{"formula": "trigonal MoTaN2", "sg": "P3m1, trigonal", "xc": "vdW-DF-C09", "density of states within about 0.2 eV of the Fermi level [states/eV per atom]": 0.595}
{"formula": "orthorhombic IrRu5MoW", "sg": "Amm2, orthorhombic", "xc": "MS2", "density of states within about 0.2 eV of the Fermi level [states/eV per atom]": 0.783}